compound, case, theory, remark, "O 1s binding energy shift in the initial-state approximation, relative to the O mean in the pristine film [eV]", initial-state oxygen 1s core-electron binding energy minus that of the same atom without the defect [eV]
amorphous phase of InGaZnO4 (270 K/ps quench), "O atom (bonded to 2 In, 1 Ga and 1 Zn; 2.65 Å from the defect) at interstitial H (charge +1; as a hydroxyl; nearest metals Ga at 2.4 Å, In at 2.6 Å, In at 2.8 Å, Zn at 2.9 Å and Ga at 3.1 Å)", r2SCAN meta-GGA, "not checked against measurements; a learned potential made the glass; without the cell's charged background, about 0.2 eV higher per unit of positive charge; with the core hole its sign may differ", 0.05, 0.10
amorphous In2O3, "O atom (bonded to 3 In; 3.83 Å from the defect) (the lower in shift of 2 such) at an O vacancy (charge +2; the missing O was bonded to 3 In; nearest metals In at 2.4 Å, In at 2.6 Å, In at 2.8 Å, In at 3.8 Å and In at 3.9 Å)", r2SCAN meta-GGA, "not checked against measurements; a learned potential made the glass; without the cell's charged background, about 0.2 eV higher per unit of positive charge; with the core hole its sign may differ", -0.08, 0.20
amorphous indium gallium zinc oxide with an atomic ratio of In:Ga:Zn = 1:4:1, "O atom (bonded to 3 Ga; 3.80 Å from the defect) at interstitial H (charge -1; as a hydroxyl; nearest metals Ga at 2.4 Å, In at 2.4 Å, Ga at 2.6 Å, Ga at 2.7 Å and Ga at 3.3 Å)", r2SCAN meta-GGA, "not checked against measurements; a learned potential made the glass; metals trap two of the electrons, and in HSE06 such forms are almost never as stable as charge +1; includes a lasting rearrangement of the glass; without the cell's charged background, about 0.2 eV higher per unit of positive charge; with the core hole its sign may differ", -0.04, 0.26
amorphous In-Ga-Zn oxide (In:Ga:Zn = 2:1:1), "O atom (bonded to 1 In, 2 Ga and 1 Zn; 2.53 Å from the defect) at interstitial H (charge -1; as a hydroxyl; nearest metals Zn at 2.5 Å, Zn at 2.6 Å, In at 2.6 Å, In at 2.8 Å and Ga at 2.8 Å)", r2SCAN meta-GGA, "not checked against measurements; a learned potential made the glass; metals trap two of the electrons, and in HSE06 such forms are almost never as stable as charge +1; includes a lasting rearrangement of the glass; without the cell's charged background, about 0.2 eV higher per unit of positive charge; with the core hole its sign may differ", 0.26, 0.40
Ga2O3 in the amorphous phase, "O atom (bonded to 3 Ga; 2.75 Å from the defect) at an O vacancy holding one H (charge +1; as H on metal; the missing O was bonded to 3 Ga; nearest metals Ga at 1.8 Å, Ga at 1.8 Å, Ga at 2.6 Å, Ga at 3.1 Å and Ga at 3.4 Å)", r2SCAN meta-GGA, "not checked against measurements; a learned potential made the glass; without the cell's charged background, about 0.2 eV higher per unit of positive charge; with the core hole its sign may differ", 0.45, 0.24
"indium zinc oxide (amorphous, 1 In per 1 Zn)", "O atom (bonded to 1 In and 3 Zn; 3.60 Å from the defect) at interstitial H (charge -1; as H on metal; nearest metals Zn at 1.6 Å, In at 2.1 Å, In at 2.3 Å, Zn at 2.6 Å and Zn at 3.1 Å)", r2SCAN meta-GGA, "not checked against measurements; a learned potential made the glass; usually not the lowest form at this charge; includes a lasting rearrangement of the glass; without the cell's charged background, about 0.2 eV higher per unit of positive charge; with the core hole its sign may differ", 0.06, 0.04
amorphous indium gallium zinc oxide with an atomic ratio of In:Ga:Zn = 3:1:2, "O atom (bonded to 3 In and 1 Zn; 3.71 Å from the defect) at an O vacancy holding two H (charge +2; as one H on metal and a hydroxyl; the missing O was bonded to 4 In; nearest metals In at 2.0 Å, In at 2.2 Å, In at 2.3 Å, In at 2.5 Å and Ga at 3.5 Å)", r2SCAN meta-GGA, "not checked against measurements; a learned potential made the glass; includes a lasting rearrangement of the glass; without the cell's charged background, about 0.2 eV higher per unit of positive charge; with the core hole its sign may differ", 0.14, 0.12
"gallium zinc oxide (amorphous, 2 Ga per 1 Zn)", "O atom (bonded to 2 Ga and 2 Zn; 3.81 Å from the defect) at an O vacancy holding one H (charge -1; as H on metal; the missing O was bonded to 3 Ga; nearest metals Ga at 1.4 Å, Ga at 1.6 Å, Ga at 2.2 Å, Ga at 3.4 Å and Zn at 3.4 Å)", r2SCAN meta-GGA, "not checked against measurements; a learned potential made the glass; metals trap two of the electrons, and in HSE06 such forms are almost never as stable as charge +1; without the cell's charged background, about 0.2 eV higher per unit of positive charge; with the core hole its sign may differ", -0.59, -0.17
amorphous In-Ga-Zn oxide (In:Ga:Zn = 1:1:2), "O atom (bonded to 1 In and 3 Zn; 3.18 Å from the defect) at an O vacancy (charge +2; the missing O was bonded to 2 In and 2 Zn; nearest metals Zn at 2.0 Å, In at 2.4 Å, In at 2.4 Å, Zn at 3.0 Å and Ga at 3.4 Å)", r2SCAN meta-GGA, "not checked against measurements; a learned potential made the glass; includes a lasting rearrangement of the glass; without the cell's charged background, about 0.2 eV higher per unit of positive charge; with the core hole its sign may differ", 0.62, 0.20
amorphous indium gallium zinc oxide with an atomic ratio of In:Ga:Zn = 2:2:1, "O atom (bonded to 2 In, 1 Ga and 1 Zn; 3.86 Å from the defect) at interstitial H (charge -1; as a hydroxyl; nearest metals Ga at 2.4 Å, In at 2.6 Å, In at 2.6 Å, In at 2.6 Å and In at 2.9 Å)", r2SCAN meta-GGA, "not checked against measurements; a learned potential made the glass; it may ionize in a larger cell; metals trap two of the electrons, and in HSE06 such forms are almost never as stable as charge +1; without the cell's charged background, about 0.2 eV higher per unit of positive charge; with the core hole its sign may differ", -0.07, -0.17
amorphous indium gallium zinc oxide with an atomic ratio of In:Ga:Zn = 1:1:4, "O atom (bonded to 1 In, 1 Ga and 2 Zn; 3.23 Å from the defect) at an O vacancy holding two H (charge +2; as one H on metal and a hydroxyl; the missing O was bonded to 1 Ga and 2 Zn; nearest metals Ga at 1.8 Å, Zn at 1.9 Å, Zn at 2.9 Å, Ga at 3.3 Å and Zn at 3.4 Å)", r2SCAN meta-GGA, "not checked against measurements; a learned potential made the glass; without the cell's charged background, about 0.2 eV higher per unit of positive charge; with the core hole its sign may differ", -0.20, 0.13
amorphous indium gallium zinc oxide with an atomic ratio of In:Ga:Zn = 5:1:3, "O atom (bonded to 3 In; 3.42 Å from the defect) at an O vacancy (charge +2; the missing O was bonded to 2 In and 2 Zn; nearest metals In at 2.4 Å, Zn at 2.5 Å, Zn at 2.5 Å, In at 2.7 Å and Zn at 3.0 Å)", r2SCAN meta-GGA, "not checked against measurements; a learned potential made the glass; without the cell's charged background, about 0.2 eV higher per unit of positive charge; with the core hole its sign may differ", -0.42, 0.11